First-principles data

## Ag2TeS (space group Cmc21)
AM05 results
V/N: 24 Å3/atom

## InAl2N3 (space group P-3m1), P = 6 GPa
PET-MAD-S 1.6 (machine-learned potential) results
V/N: 9 Å3/atom

## Mo2SSeTe2 (space group R3m), ε_biax = +1.2% in the (0001) plane
rVV10 results
V/N: 23 Å3/atom

## PbMgSe2 (space group R3m)
DFT (LDA) results
V/N: 28 Å3/atom